DFT results

According to r²SCAN, the (11-20) surface of RhNi2Te6 [P-31m] (10.1 Å film) has a mean distance to the closest neighbouring atom of 2.529 Å, a geometric slab thickness excluding atomic radii of 8.623 Å and a minimum interatomic distance of 2.483 Å. At the r²SCAN level, a (110) slab of CaZr$_{4}$Zn$_{5}$ [P4/mmm, no. 123] (9.5 Å film) shows a mean distance to the closest neighbouring atom of 2.834 Å, a geometric slab thickness excluding atomic radii of 8.167 Å and a minimum interatomic distance of 2.735 Å. According to HSE06, a (100) slab of BaS$_{3}$ [Aea2, no. 41] (10.3 Å film) has a mean distance to the closest neighbouring atom of 2.326 Å, a geometric slab thickness excluding atomic radii of 8.831 Å and a minimum interatomic distance of 2.065 Å. At the PBEsol level, a (110) slab of ScCoCuIn [F$\bar{4}$3m, no. 216] (6.6 Å film) shows a mean distance to the closest neighbouring atom of 2.589 Å, a geometric slab thickness excluding atomic radii of 4.559 Å and a minimum interatomic distance of 2.443 Å. According to HSE06, a (010) slab of CdZnO$_{2}$ [Pna2$_{1}$, no. 33] (3.4 Å film) has a mean distance to the closest neighbouring atom of 1.894 Å, a geometric slab thickness excluding atomic radii of 1.926 Å and a minimum interatomic distance of 1.820 Å. At the HSE06 level, a (100) slab of KLiMgO$_{2}$ [C2/m, no. 12] (9.3 Å film) shows a mean distance to the closest neighbouring atom of 2.071 Å, a geometric slab thickness excluding atomic radii of 8.221 Å and a minimum interatomic distance of 1.820 Å. At the r²SCAN level, the (10-10) surface of Pd6Sn2Si [P-62m] (18.0 Å film) shows a mean distance to the closest neighbouring atom of 2.539 Å, a geometric slab thickness excluding atomic radii of 16.19 Å and a minimum interatomic distance of 2.401 Å. According to PBEsol, a (10$\bar{1}$1) slab of ZrMn$_{6}$Ge$_{6}$ [P6/mmm, no. 191] (3.8 Å film) has a mean distance to the closest neighbouring atom of 2.471 Å, a geometric slab thickness excluding atomic radii of 2.982 Å and a minimum interatomic distance of 2.413 Å. According to r²SCAN, a (010) slab of WSi$_{3}$C$_{4}$ [Cm, no. 8] (4.6 Å film) has a mean distance to the closest neighbouring atom of 1.840 Å, a geometric slab thickness excluding atomic radii of 3.265 Å and a minimum interatomic distance of 1.777 Å. According to r²SCAN, the (001) surface of CaIr4Si2 [P42/mnm] (9.6 Å film) has a mean distance to the closest neighbouring atom of 2.461 Å, a geometric slab thickness excluding atomic radii of 7.640 Å and a minimum interatomic distance of 2.313 Å. At the PBEsol level, the (100) surface of USiS [P4/nmm] (9.3 Å film) shows a mean distance to the closest neighbouring atom of 2.594 Å, a geometric slab thickness excluding atomic radii of 7.597 Å and a minimum interatomic distance of 2.478 Å. According to r²SCAN+rVV10, a 2D form of Pb$_{2}$SBr$_{2}$ [Cmcm, no. 63] (2 layers) has a mean distance to the closest neighbouring atom of 2.879 Å, a distance between the outermost atomic planes of 11.98 Å and a mean layer spacing of 6.828 Å. At the r²SCAN level, a (100) slab of AgIn$_{8}$ [I4/mmm, no. 139] (9.8 Å film) shows a mean distance to the closest neighbouring atom of 3.060 Å, a geometric slab thickness excluding atomic radii of 8.041 Å and a minimum interatomic distance of 2.996 Å. According to PBEsol, a (11$\bar{2}$0) slab of Co$_{3}$Al$_{4}$ [R3m, no. 160] (4.1 Å film) has a mean distance to the closest neighbouring atom of 2.411 Å, a geometric slab thickness excluding atomic radii of 3.024 Å and a minimum interatomic distance of 2.179 Å. At the r²SCAN level, a (10$\bar{1}$0) slab of MgZrSe$_{2}$ [P6$_{3}$/mmc, no. 194] (9.6 Å film) shows a mean distance to the closest neighbouring atom of 2.673 Å, a geometric slab thickness excluding atomic radii of 8.763 Å and a minimum interatomic distance of 2.613 Å. According to r²SCAN, the (110) surface of Sr2AgBi [Fm-3m] (11.2 Å film) has a mean distance to the closest neighbouring atom of 3.389 Å, a geometric slab thickness excluding atomic radii of 8.532 Å and a minimum interatomic distance of 3.344 Å. According to r²SCAN, a (110) slab of Ag$_{2}$HgGeSe$_{2}$Te$_{2}$ [Fmm2, no. 42] (12.3 Å film) has a mean distance to the closest neighbouring atom of 2.518 Å and a minimum interatomic distance of 2.311 Å. According to PBEsol, a (11$\bar{2}$0) slab of TaNb$_{2}$VN$_{4}$ [P$\bar{6}$m2, no. 187] (5.8 Å film) has a mean distance to the closest neighbouring atom of 2.038 Å, a geometric slab thickness excluding atomic radii of 4.224 Å and a minimum interatomic distance of 1.906 Å. At the PBEsol level, a (100) slab of Mn$_{5}$Co$_{2}$ [C2/c, no. 15] (10.7 Å film) (remark: doubtful) shows a mean distance to the closest neighbouring atom of 2.371 Å, a geometric slab thickness excluding atomic radii of 10.12 Å and a minimum interatomic distance of 2.328 Å. According to HSE06, a (001) slab of BiAlO$_{3}$ [Pcca, no. 54] (4.9 Å film) has a mean distance to the closest neighbouring atom of 1.995 Å, a geometric slab thickness excluding atomic radii of 3.042 Å and a minimum interatomic distance of 1.887 Å. According to PBEsol, a slab model of the (10$\bar{1}$1) surface of Pt$_{2}$B (about 10 Å thick, with Au for the outermost Pt) has a mean distance to the closest neighbouring atom of 2.109 Å, a distance between the outermost atomic planes of 9.143 Å and a d$_{NN}$ between a substituted site and the rest of the film of 2.167 Å. At the HSE06 level, a (010) slab of Rb$_{2}$NaMnO$_{4}$ [P2$_{1}$/m, no. 11] (11.9 Å film) shows a mean distance to the closest neighbouring atom of 2.038 Å, a geometric slab thickness excluding atomic radii of 10.98 Å and a minimum interatomic distance of 1.657 Å. At the r²SCAN level, the (10-10) surface of BaMgAu2Zn2 [P-3m1] (15.6 Å film) shows a mean distance to the closest neighbouring atom of 2.756 Å, a geometric slab thickness excluding atomic radii of 14.20 Å and a minimum interatomic distance of 2.526 Å. According to r²SCAN, a (110) slab of Mg$_{2}$Rh [I4/mmm, no. 139] (6.7 Å film) has a mean distance to the closest neighbouring atom of 2.631 Å, a geometric slab thickness excluding atomic radii of 4.565 Å and a minimum interatomic distance of 2.569 Å. At the r²SCAN level, the (10-11) surface of MgRh2Bi4 [R-3m] (11.6 Å film) shows a mean distance to the closest neighbouring atom of 2.765 Å, a geometric slab thickness excluding atomic radii of 10.35 Å and a minimum interatomic distance of 2.646 Å. According to rev-vdW-DF2, a sheet of WMoS3Se [Pm] (2 layers) has a mean distance to the closest neighbouring atom of 2.430 Å, a distance between the outermost atomic planes of 9.568 Å and a mean layer spacing of 6.270 Å. According to r²SCAN, the (110) surface of Ag2In3 [C2/m] (9.0 Å film) has a mean distance to the closest neighbouring atom of 2.844 Å, a geometric slab thickness excluding atomic radii of 7.372 Å and a minimum interatomic distance of 2.789 Å. According to r²SCAN, the (100) surface of LaRhSiN [P4/nmm] (5.9 Å film) has a mean distance to the closest neighbouring atom of 2.054 Å, a geometric slab thickness excluding atomic radii of 4.164 Å and a minimum interatomic distance of 1.748 Å. At the r²SCAN level, the (101) surface of NbIr [P4/mmm] (9.1 Å film) shows a mean distance to the closest neighbouring atom of 2.696 Å. According to r²SCAN, a (10$\bar{1}$0) slab of Ti$_{2}$CuAl$_{3}$ [P6$_{3}$/mmc, no. 194] (8.9 Å film) has a mean distance to the closest neighbouring atom of 2.587 Å, a geometric slab thickness excluding atomic radii of 7.732 Å and a minimum interatomic distance of 2.451 Å. According to HSE06, a (110) slab of FrAt [Pm$\bar{3}$m, no. 221] (13.2 Å film) has a mean distance to the closest neighbouring atom of 4.106 Å, a geometric slab thickness excluding atomic radii of 10.17 Å and a minimum interatomic distance of 4.084 Å. According to r²SCAN, the (11-20) surface of Cu2SnP2 [P-3m1] (3.8 Å film) has a mean distance to the closest neighbouring atom of 2.308 Å, a geometric slab thickness excluding atomic radii of 2.002 Å and a minimum interatomic distance of 2.232 Å.